Calculated properties

With r²SCAN+D3(BJ), we obtain for the point defect Si_{Ge} in Bi2 Ge3 O9 in #176 (substituted fraction x = 1/6) (remark: doubtful: it includes the strain energy of another functional's geometry) a substitution energy E_sub of -3.8 eV.